Simulation summary

1. WMoSi3C5 [R3m]: HSE06 hybrid DFT electronic density of states near the Fermi level (within about 0.2 eV) 0.241 states/eV per atom
2. CaScCu2Pb2 [P-3m1], +1% biaxial strain in the (0001) plane: DFT (PBEsol) electronic density of states near the Fermi level (within about 0.2 eV) 0.477 states/eV per atom, average in-plane stress (tensile positive) 1.138 GPa
3. W2TaNbC4 [Pmmm]: HSE06 hybrid DFT electronic density of states near the Fermi level (within about 0.2 eV) 0.334 states/eV per atom
4. MgScPtRh [F-43m]: r2SCAN meta-GGA (remark: doubtful: the average over energy may be far from the value at the Fermi level itself, and can even change the other way) electronic density of states near the Fermi level (within about 0.2 eV) 0.452 states/eV per atom
5. zinc silicon arsenide [R3m], at 4.5 GPa: LDA+SOC electronic density of states near the Fermi level (within about 0.2 eV) 0.150 states/eV per atom
6. Nb5Pd [Cmmm], +2% biaxial strain in the (010) plane, other dimensions held: optPBE-vdW electronic density of states near the Fermi level (within about 0.2 eV) 0.953 states/eV per atom, elastic strain energy 14.75 meV per atom, average in-plane stress (tensile positive) 6.989 GPa
7. ErMnNi4 [F-43m]: r2SCAN meta-GGA electronic density of states near the Fermi level (within about 0.2 eV) 0.738 states/eV per atom, spin polarization P close to the Fermi level -66.66 %, largest atomic spin magnetic moment 4.056 Bohr magnetons
8. PdPt [C2/m]: r2SCAN meta-GGA electronic density of states near the Fermi level (within about 0.2 eV) 1.835 states/eV per atom, mean Fermi speed 2.972 10⁵ m/s